* diffusion of Te along the Σ11 (113)[1-10] symmetric tilt GB in fcc Rh: DFT-r2SCAN (remark: this method missed its lab check) activation energy for diffusion along [1-10] (including any defect formation energy) 2.18 eV, activation energy for diffusion along [33-2] (including any defect formation energy) 3.03 eV, activation energy difference relative to bulk diffusion, along the easiest direction -0.96 eV, activation energy of the triple product sδD_gb minus that of bulk diffusion (easiest direction) -1.43 eV
* freestanding HfO₂ membrane with (001) faces and 6 cation layers, derived from the polar oIII polymorph (Pca2_1), c as the polar axis, each termination takes up 2 HF per cell of area 26 Å², terminations named for their as-cleaved polarity: PBEsol on r2SCAN+rVV10 geometries (remark: not checked against measurements; the film left that phase as it relaxed, and what it became depends on the search; sensitive to the arrangement of H) vacuum level difference between the polar faces (positive minus negative) 0.00 eV